an isolated pair of neutral Ga and As atoms, lowest electronic state found, relative to the separate atoms by scalar-relativistic r2SCAN (remark: not checked against measurements) → interaction energy (1.2 Å apart) 39.59 eV, interaction energy (1.3 Å apart) 24.76 eV, interaction energy (1.4 Å apart) 15.19 eV, interaction energy (1.5 Å apart) 8.938 eV, interaction energy (1.6 Å apart) 4.860 eV, interaction energy (1.8 Å apart) 0.617 eV
WOCl4* + BH2* → WOCl3* + BH2Cl* on W(110) by RPBE//rev-vdW-DF2 (remark: only an estimate, as no saddle converged; further bonds break past the saddle) → activation barrier from the separately adsorbed reactants 0.16 eV
shorted MIM capacitor with a wurtzite AlN(0001) dielectric and Rh(111) electrodes, idealized single-domain stack with sharp interfaces, film of 8 cation planes, its in-plane lattice imposed on cubic close-packed Rh by PBEsol with a finer k-mesh on r2SCAN+rVV10 geometries (remark: the same calculation in HSE06 missed its lab check) → electron barrier (interface that the polarization points away from) 2.85 eV, electron barrier (interface that the polarization points toward) 2.79 eV, hole barrier (interface that the polarization points away from) 1.37 eV, hole barrier (interface that the polarization points toward) 1.43 eV
the gas-phase ion-pair formation e⁻ + ZnMe2(NH3) → ZnMe(NH3)⁺ + CH3⁻ + e⁻ by PBE0-D3(BJ)//ωB97X-D3(BJ) (remark: not checked against measurements) → thermochemical threshold energy at 0 K 8.12 eV
gaseous VO(NH2), name: amidooxovanadium by ωB97M-V without VV10//ωB97X-D3(BJ) (remark: not checked against measurements) → mean static electronic polarizability 7.51 Å³
InMe3 adsorbed on Si(100)-(2×1), with one H on each dimer atom, coverage 0.85 per nm², intact by RPA@PBEsol//r2SCAN+rVV10 (remark: not checked against measurements; at best metastable, as a reacted form is lower in r2SCAN+rVV10) → adsorption energy (negative if bound) -0.39 eV
MoPt [Pmma], r2SCAN structure, axes b < a < c by HSE06 → product ρλ of resistivity and mean free path (constant mean free path, along a) 9.55 ×10⁻¹⁶ Ω m², product ρλ of resistivity and mean free path (constant mean free path, along b) 7.92 ×10⁻¹⁶ Ω m², product ρλ of resistivity and mean free path (constant mean free path, along c) 25.2 ×10⁻¹⁶ Ω m², product ρλ of resistivity and mean free path (constant mean free path, from the conductivity's mean over directions) 11.1 ×10⁻¹⁶ Ω m²
(Ca, Hf)-codoped w-AlN with Ca on 12.5% and Hf on 12.5% of cation sites, 0 GPa, one Al36Ca6Hf6N48 quasirandom supercell, spatially uniform +P to −P switching through P6_3/mmc by PBEsol (remark: not checked against measurements) → switching barrier 128.8 meV per formula unit, energy of the reversed state relative to the start, with the dopants left in place -9.5 meV per formula unit, spontaneous polarization (half the charge switched along c) 115.1 μC/cm²
vacancy-compensated Ge-doped GaN in the layered hexagonal phase, kept flat, with 18.8% Ge and 6.25% vacancies per cation site, cell and ions relaxed to zero stress, single Ga36Ge9N48 SQS cell by LDA (remark: not checked against measurements) → lattice constant a 3.264 Å, lattice constant c 4.642 Å
the second transition state in the aqueous cleavage of the Si-N bond of Si(OH)3-N(SiH3)2 (a cluster model of silicon nitride) by H2SO4, 3 further explicit waters, etchant at 1 mol/L, its parts already together, associative path; at this point: Si-N breaks by B3LYP-D4/C-PCM → Si-N distance (bond to the leaving group) 2.436 Å, magnitude of the imaginary frequency 177 cm-1
IrAl [Pm-3m], scandium on an aluminum site at an antiphase domain boundary lying on (110), 1/2[1-11] translation, with the structure then moved off ideal parallel to the fault plane by RPBE on r2SCAN geometries (remark: not checked against measurements) → segregation energy (on the site nearest the fault plane, negative if bound) 0.092 eV
a-InGaZnO (In:Ga:Zn = 1:3:2), O atom (bonded to 2 Ga and 1 Zn; 3.71 Å from the defect) at interstitial H (charge -1; as H on metal; nearest metals Zn at 1.8 Å, In at 1.8 Å, Ga at 2.6 Å, Zn at 2.9 Å and Zn at 3.0 Å) by r2SCAN (remark: such values missed their lab check; a learned potential made the glass; usually not the lowest form at this charge) → quadrupole coupling C_Q of ¹⁷O 5.03 MHz, field-gradient asymmetry η 0.25